Simulation summary

When CaAl2ZrO6 (space group R32) is calculated with SCAN, the computed band gap is 4.20 eV.
When CdHgS2 (space group No. 160) is calculated with PET-OMat-S (machine-learned potential), the shear modulus (Hill average) is 17.23 GPa, the Young's modulus (Hill average) is 46.47 GPa, the elastic constant C11 is 80.19 GPa, the elastic constant C12 is 39.50 GPa, the elastic constant C13 is 33.83 GPa and the elastic constant C33 is 85.04 GPa.
We ran PBEsol on B1 sodium chloride and found that its density is 2.200 g/cm³, its mean distance to the nearest neighbour is 2.804 Å, its lattice constant a is 5.609 Å and its mean distance from the Na site to its 6 nearest neighbours is 2.804 Å. Measurements on it find a density of 2.16 g/cm³ (300 K) and a = 5.63 Å (NaCl type, 298 K).
We ran RPBE on Bi2ScAlO6 (space group No. 146) (remark: doubtful: it includes the strain energy of another functional's geometry) and found that its formation energy is -2.00 eV per atom.
We ran HSE06 on ScInN2 (space group P3m1) (+1.2% biaxial strain in the (0001) plane) and found that its computed smallest direct gap is 2.314 eV.
When GeHf2N4 (space group Pm) is calculated with optB88-vdW, the computed smallest direct gap is 1.243 eV.
When perovskite potassium tantalate (biaxially strained by -2% in the (001) plane) is calculated with GW (G0W0 from PBE), the computed band gap is 3.26 eV. In experiments on unstrained KTaO3 (perovskite, cubic, Pm-3m), the band gap is 3.65 eV (77 K, second of two analyses, Faraday effect).
We ran PET-OMat-S (machine-learned potential) on Ti2TaNbB8 (space group No. 47) (remark: without LO-TO splitting) and found that its highest zone-center phonon frequency is 835 cm⁻¹.
We ran PET-OMat-S (machine-learned potential) on SrNiSi2O6 (space group C2/c) (remark: without LO-TO splitting) and found that its highest zone-center phonon frequency is 997 cm⁻¹.
We ran r2SCAN on YAgSTe (space group Pmm2) and found that its lattice constant a is 4.425 Å, its lattice constant b is 5.156 Å, its lattice constant c is 4.540 Å, its density is 5.713 g/cm³, its mean distance to the nearest neighbour is 2.670 Å and its shortest distance from Ag to its first shell of neighbours is 2.580 Å.
When Sn2GeSi3N8 (space group No. 6) (biaxially strained by -2% in the (001) plane) is calculated with MACE-MPA-0 (machine-learned potential), the volume is 12.5 Å³ per atom.
When Mo3ReS5Se3 (space group P3m1) (-1.2% uniaxial strain along [11-20]) is calculated with rev-vdW-DF2, the volume is 18.6 Å³ per atom.
When Pd6Si2Ge (space group No. 174) is calculated with PBEsol, the formation energy is -0.72 eV per atom.
We ran PET-MAD-S 1.6 (machine-learned potential) on W2Mo (space group Cmme) (+3.6% biaxial strain in the (001) plane, other dimensions held) and found that its energy relative to the unstrained cell is 62.06 meV/atom and its mean in-plane stress, positive in tension is 16.66 GPa.
When Sc2AlN3 (space group No. 164) (uniaxial strain ε = +2% along [1-100]) is calculated with rSCAN, the energy relative to the unstrained cell is 4.546 meV/atom and the uniaxial stress, positive in tension is 7.095 GPa.
We ran r2SCAN on Ga2NSb (space group No. 8) (remark: doubtful: it includes the strain energy of another functional's geometry) and found that its formation energy is -0.04 eV per atom.